According to r²SCAN, Pd₄PtCu₃Fe (Fmm2) has a volume of 14 Å³/atom.